Simulation summary

| Formula | Symmetry | System | Theory | Remark | Result | observed |
|---|---|---|---|---|---|---|
| Ga2AsTe | R-3m, no. 166 | - | DFT (PBEsol) | - | lowest optical phonon at the zone centre (negative if imaginary) 67.65 cm⁻¹ | - |
| AgGa4AlS8 | P-42m | on the lattice of AgGa4AlSe8 | HSE06 hybrid DFT | - | lowest optical phonon at the zone centre (negative if imaginary) 38.29 cm⁻¹ | - |
| α-lead(II) oxide | - | - | r2SCAN+rVV10 | - | lowest optical phonon at the zone centre (negative if imaginary) 86.15 cm⁻¹; mean lattice thermal conductivity at 300 K 7.994 W/(m K); lattice thermal conductivity across the c axis at 300 K 11.00 W/(m K); lattice thermal conductivity along the c axis at 300 K 1.979 W/(m K); mean lattice thermal conductivity at 300 K with a single isotope of each element 8.004 W/(m K) | PbO (phase not stated): thermal conductivity = 2.9 W/(m K) (polycrystal, 311 K), thermal conductivity = 2.77 W/(m K) (ceramic, 311 K, not fully dense, bulk density 7.98 g/cm3, high vacuum apparatus) |
| Ti3Co2Ir3 | P-62m, no. 189 | - | DFT (PBEsol) | - | lowest optical phonon at the zone centre (negative if imaginary) 86.56 cm⁻¹ | - |
| Pd6AgAu3Sb2 | Cm, no. 8 | - | r2SCAN meta-GGA | doubtful: it relaxed to a cell whose proportions differ from the given one's by over 8% | lowest optical phonon at the zone centre (negative if imaginary) 29.29 cm⁻¹ | - |
| RhGe2 | Fm-3m, no. 225 | - | WC | - | lowest optical phonon at the zone centre (negative if imaginary) 166.4 cm⁻¹ | - |
| arsenic triselenide (As2Se3) | P-3m1, no. 164 | - | SevenNet-l3i5+D3(BJ) (machine-learned potential) | - | lowest optical phonon at the zone centre (negative if imaginary) 49.71 cm⁻¹ | - |
| In2Ga2N3Sb | R3m, no. 160 | - | r2SCAN meta-GGA | - | lowest optical phonon at the zone centre (negative if imaginary) 43.43 cm⁻¹ | - |
| TiMnCoGe | F-43m | - | DFT (PBEsol) | - | lowest optical phonon at the zone centre (negative if imaginary) 237.8 cm⁻¹ | - |
| ZnSiO3 | C2/m | - | DFT (PBEsol) | - | lowest optical phonon at the zone centre (negative if imaginary) 108.6 cm⁻¹; mean electronic relative permittivity 3.775; mean lattice thermal conductivity at 300 K 10.55 W/(m K); mean lattice thermal conductivity at 300 K with a single isotope of each element 10.72 W/(m K); long-wavelength refractive index (mean over directions) 1.943 | ZnSiO3 (amorphous): refractive index = 1.65 (at 589 nm) |
| Hf4Nb4ZnIn | Cmmm, no. 65 | - | PET-OMat-S (machine-learned potential) | - | lowest optical phonon at the zone centre (negative if imaginary) 75.57 cm⁻¹ | - |
| Si2CGe | Fmm2 | -1.6% uniaxial strain along [001] | r2SCAN meta-GGA | - | lowest optical phonon at the zone centre (negative if imaginary) 160.3 cm⁻¹ | - |
| PtSSe | P3m1, no. 156 | 4 GPa | rVV10 | - | lowest optical phonon at the zone centre (negative if imaginary) 34.53 cm⁻¹ | - |
| Heusler YPd2Sn | - | 2.5 GPa | AM05 | - | lowest optical phonon at the zone centre (negative if imaginary) 74.08 cm⁻¹ | - |
| iron disilicide (FeSi2) | I4/mcm, no. 140 | - | r2SCAN meta-GGA | not the ground state | lowest optical phonon at the zone centre (negative if imaginary) 214.8 cm⁻¹ | - |
| ordered ZnS0.5Se0.5 | P-4m2, no. 115 | ε_biax = +2.4% in the (001) plane, all other strains zero | r2SCAN meta-GGA | - | lowest optical phonon at the zone centre (negative if imaginary) 66.65 cm⁻¹; mean electronic relative permittivity 5.955; long-wavelength refractive index (mean over directions) 2.440; birefringence (extraordinary less ordinary index) -0.024 | - |
| TiPtPd | P4/nmm, no. 129 | - | HSE06 hybrid DFT | - | lowest optical phonon at the zone centre (negative if imaginary) 76.02 cm⁻¹ | - |
| LiLa2NbO6 | P21/c | +1% biaxial strain in the (001) plane, other dimensions held | r2SCAN meta-GGA | - | lowest optical phonon at the zone centre (negative if imaginary) 62.15 cm⁻¹; mean electronic relative permittivity 4.550; long-wavelength refractive index (mean over directions) 2.133 | - |
| ordered Si0.5Sn0.25Ge0.25 | Cc, no. 9 | [001] axis strained uniaxially by +1% | SevenNet-0 (machine-learned potential) | - | lowest optical phonon at the zone centre (negative if imaginary) 75.13 cm⁻¹ | - |
| Na3LiSe2 | P-4m2 | - | DFT (PBEsol) | - | lowest optical phonon at the zone centre (negative if imaginary) 80.16 cm⁻¹; mean electronic relative permittivity 4.069; long-wavelength refractive index (mean over directions) 2.017; birefringence (extraordinary less ordinary index) -0.001 | - |
| antimony pentasulfide (Sb2S5) | Fdd2, no. 43 | - | DFT (PBEsol) | - | lowest optical phonon at the zone centre (negative if imaginary) 11.17 cm⁻¹; mean electronic relative permittivity 4.951; long-wavelength refractive index (mean over directions) 2.225 | - |
| Ta5Mo3 | Im-3m, no. 229 | - | DFT (PBEsol) | - | lowest optical phonon at the zone centre (negative if imaginary) 129.3 cm⁻¹; electron-phonon coupling constant λ 0.618; electrons' mean free path at 300 K 6.475 nm | - |
| Nb2GaSb3 | P-4m2, no. 115 | - | HISS | - | lowest optical phonon at the zone centre (negative if imaginary) 96.31 cm⁻¹ | - |
| In4SbPBi2 | I-4 | - | DFT (PBEsol) | - | lowest optical phonon at the zone centre (negative if imaginary) 28.30 cm⁻¹ | - |